## Ti3PtO (titanium platinum oxide) [I4/mcm], zirconium on the titanium site (Zr_Ti) (15-fold site), Zr doping level: 16.7%
GGA-PBEsol results
electronic density of states near the Fermi level (within about 0.4 eV): 0.945 states/eV per atom